Calculated properties

compound	space group	system	method	ΔE relative to the P222 configuration [meV atom⁻¹]
triclinic ZnAgCuBr4	#1	P1 configuration, 67% heteroatomic pairs	r²SCAN	13.14